First-principles data

Au, (111)-oriented film, t ≈ 13 Å, outermost Au atoms replaced with W
functional: GGA-PBEsol
remark: doubtful
DOS within ~0.2 eV of E_F: 0.618 states/eV per atom

AgCu2 in P-3m1, (11-20) surface, 5.4 Å film
functional: GGA-PBEsol
DOS within ~0.2 eV of E_F: 0.412 states/eV per atom

(110) TiVMnCo surface in No. 99, 6.2 Å thick film
functional: GGA-PBE
DOS within ~0.2 eV of E_F: 1.156 states/eV per atom
degree of spin polarisation around E_F: -33.89 %
maximum local spin moment: 1.312 μ_B

(10-10) anti-CdI2-type Ti2O surface in No. 164, 12.9 Å thick film
functional: GGA-PBE
DOS within ~0.2 eV of E_F: 1.029 states/eV per atom

(110) B2 RuAl surface, 8.4 Å thick film
functional: AM05
DOS within ~0.2 eV of E_F: 0.842 states/eV per atom

TiCrC2 in No. 166
functional: RPBE
DOS within ~0.2 eV of E_F: 0.468 states/eV per atom
mean Fermi velocity ⟨v_F⟩: 2.933 10⁵ m/s

Cu2Zn in Cmcm
functional: revPBE+D3(BJ)
DOS within ~0.2 eV of E_F: 0.258 states/eV per atom

(010) TiRuO4 surface in No. 65, 10.0 Å thick film
functional: DFT-LDA
DOS within ~0.2 eV of E_F: 0.637 states/eV per atom
degree of spin polarisation around E_F: -9.37 %
maximum local spin moment: 0.575 μ_B

Co, (0001)-oriented film, t ≈ 14 Å, outermost Co atoms replaced with Ni
functional: vdW-DF-C09
DOS within ~0.2 eV of E_F: 1.111 states/eV per atom
degree of spin polarisation around E_F: -70.18 %
maximum local spin moment: 1.629 μ_B

(110) NbCo2Al surface in No. 123, 3.9 Å thick film
functional: DFT-LDA
DOS within ~0.2 eV of E_F: 1.000 states/eV per atom

HfSi, (100)-oriented film, t ≈ 10 Å, outermost Hf atoms replaced with Pt
functional: GGA-PBEsol
DOS within ~0.2 eV of E_F: 0.454 states/eV per atom

(001) MnP-type MoAs surface in No. 62, 9.6 Å thick film
functional: GGA-PBE
DOS within ~0.2 eV of E_F: 0.845 states/eV per atom

(001) CoCu2 surface in No. 139, 16.9 Å thick film
functional: GGA-PBE
DOS within ~0.2 eV of E_F: 0.855 states/eV per atom
degree of spin polarisation around E_F: -61.50 %
maximum local spin moment: 1.687 μ_B

fluorite-type PtAl2 in Fm-3m, (110) surface, 12.5 Å film
functional: rev-vdW-DF2
remark: doubtful: the k-mesh, or the interpolation on it, may be too coarse
DOS within ~0.2 eV of E_F: 0.430 states/eV per atom

(010) ordered NiGe0.5Si0.5 surface in No. 11, 8.4 Å thick film
functional: GGA-PBEsol
DOS within ~0.2 eV of E_F: 0.449 states/eV per atom

WMnAs in No. 129
functional: GGA-PBEsol
DOS within ~0.2 eV of E_F: 1.001 states/eV per atom

(101) PdPb2 surface in No. 140, 4.5 Å thick film
functional: GGA-PBE
remark: doubtful
DOS within ~0.2 eV of E_F: 0.483 states/eV per atom

MoReSe4 in No. 8, isolated sheet, 1 monolayer
functional: DFT-LDA
DOS within ~0.2 eV of E_F: 0.430 states/eV per atom

(001) Ta2NbC3 surface in No. 71, 4.7 Å thick film
functional: r²SCAN
DOS within ~0.2 eV of E_F: 0.577 states/eV per atom

CrPI in No. 160, isolated sheet, layer count 4
functional: GGA-PBE
DOS within ~0.2 eV of E_F: 0.595 states/eV per atom
degree of spin polarisation around E_F: 98.24 %
maximum local spin moment: 2.296 μ_B

GaAlNAs in No. 156
functional: rSCAN
DOS within ~0.2 eV of E_F: 0.124 states/eV per atom

(11-20) CoCu3Al2 surface in No. 166, 5.8 Å thick film
functional: GGA-PBEsol
DOS within ~0.2 eV of E_F: 0.736 states/eV per atom
maximum local spin moment: 1.237 μ_B

MoSi2, (100)-oriented film, with a thickness of about 8 Å
functional: r²SCAN
DOS within ~0.2 eV of E_F: 0.540 states/eV per atom

(100) Zr2Zn surface in No. 139, 6.6 Å thick film
functional: DFT-LDA
DOS within ~0.2 eV of E_F: 1.486 states/eV per atom

(10-10) CrTaC2 surface in No. 166, 3.6 Å thick film
functional: GGA-PBEsol
DOS within ~0.2 eV of E_F: 0.628 states/eV per atom
degree of spin polarisation around E_F: 25.22 %
maximum local spin moment: 1.171 μ_B

HfSn2, (0001)-oriented film, t ≈ 13 Å, outermost Sn atoms replaced with Ga
functional: GGA-PBE
DOS within ~0.2 eV of E_F: 0.556 states/eV per atom

Ti2GaSi, (010) film, about 10 Å thick (on the ordered crystal's own axes), with Ge for the outermost Ga
functional: GGA-PBE
DOS within ~0.2 eV of E_F: 0.763 states/eV per atom
degree of spin polarisation around E_F: -9.15 %
maximum local spin moment: 0.534 μ_B

(110) TiN surface, 9.0 Å thick film
functional: GGA-PBEsol
DOS within ~0.2 eV of E_F: 0.401 states/eV per atom

ZrAs2 in Pnma, (001) surface, 18.2 Å film
functional: GGA-PBE
remark: doubtful
DOS within ~0.2 eV of E_F: 0.095 states/eV per atom

WC-type NbN
functional: r²SCAN
DOS within ~0.2 eV of E_F: 0.085 states/eV per atom

Li2MgTl in No. 225
functional: GGA-PBEsol
DOS within ~0.2 eV of E_F: 0.304 states/eV per atom
mean Fermi velocity ⟨v_F⟩: 10.16 10⁵ m/s

TaWS2Te2 in No. 8
functional: rev-vdW-DF2
DOS within ~0.2 eV of E_F: 0.683 states/eV per atom